Compound & Symmetry & Functional & Result \\
\hline
Zn₄La & No. 63 & r²SCAN & ε2^inter(3 eV) 8.0; ε2^inter(5 eV) 8.5 \\
InAu₂Ti₂ & No. 127 & r²SCAN & ε2^inter(3 eV) 13; ε2^inter(5 eV) 8.5 \\
Ni₆Tm₃Si₂ & No. 229 & r²SCAN & ε2^inter(3 eV) 9.4; ε2^inter(5 eV) 6.9 \\
GaNi₃La₄ & No. 25 & r²SCAN & ε2^inter(0.5 eV) 80; ε2^inter(0.75 eV) 54; ε2^inter(1 eV) 38; ε2^inter(1.25 eV) 29; ε2^inter(1.5 eV) 26; ε2^inter(2 eV) 19 \\